When stannite-type Cu$_{2}$HgSnS$_{4}$(001) is calculated with DFT (r2SCAN), the γ$_{surf}$ is 0.33 J m⁻².